Simulation summary

Compound & Symmetry & Method & Remark & Bulk elastic modulus [GPa] \\
\hline
tetragonal Bi$_{2}$OSSr$_{5}$ & #123 & DFT (PBEsol) & - & 42 \\
tetragonal Y$_{2}$Zn$_{2}$Pb intermetallic & #127 & PET-OMAD-S (machine-learned potential) & - & 62 \\
cubic ReMn$_{2}$Ga intermetallic & #225 & BEEF-vdW & - & 255 \\
hexagonal Ti$_{4}$Al$_{3}$ intermetallic & #191 & HSE06 hybrid DFT & - & 125 \\
tetragonal Al$_{2}$Co$_{2}$HfIr$_{2}$Mn & #115 & MACE-MPA-0 (machine-learned potential) & - & 196 \\
ReCoGe & P-62m & PET-OMat-S (machine-learned potential) & - & 230 \\
trigonal InTlF$_{6}$ (indium thallium fluoride) & #143 & PET-MAD-S 1.6 (machine-learned potential) & doubtful: it relaxed to a cell whose proportions differ from the given one's by over 8% & 28 \\
orthorhombic V$_{4}$Pd$_{3}$Pt intermetallic & #42 & MACE-MPA-0 (machine-learned potential) & - & 170 \\
cubic LiZrRhGe (lithium zirconium rhodium germanide) & #216 & vdW-DF-C09 & - & 145 \\
orthorhombic Hf$_{3}$Cr$_{2}$In$_{3}$ intermetallic & #71 & MACE-MPA-0 (machine-learned potential) & not the ground state; doubtful: it relaxed to a cell whose proportions differ from the given one's by over 8% & 100 \\
tetragonal Pt$_{5}$Cu intermetallic & #123 & HSEsol & - & 270 \\
orthorhombic AsCd$_{4}$ISe$_{2}$ & #40 & MACE-MPA-0+D3(BJ) (machine-learned potential) & - & 39 \\